La₃Ag₄Sn₄ (Immm, no. 71) by DFT (r2SCAN) -> mean interband ε2 from 800 to 2500 nm 19
Sc₄BiAs₂ (Cmcm, no. 63) by DFT (r2SCAN) -> mean interband ε2 from 800 to 2500 nm 13
SrCdGa3 (I-4m2) by DFT (r2SCAN) -> mean interband ε2 from 800 to 2500 nm 24
Zr₃Rh₄Sn (Pm, no. 6) by DFT (r2SCAN) -> mean interband ε2 from 800 to 2500 nm 42
Zr₄GeSb (P4/mcc, no. 124) by DFT (r2SCAN) -> mean interband ε2 from 800 to 2500 nm 33
Hf₂BiP (P6₃/mmc, no. 194) by DFT (r2SCAN) -> mean interband ε2 from 800 to 2500 nm 35
VMo₂Si (P4₂/mmc, no. 131) by DFT (r2SCAN) -> mean interband ε2 from 800 to 2500 nm 44
La₅Ru₂Bi (I4/mcm, no. 140) by DFT (r2SCAN) -> mean interband ε2 from 800 to 2500 nm 30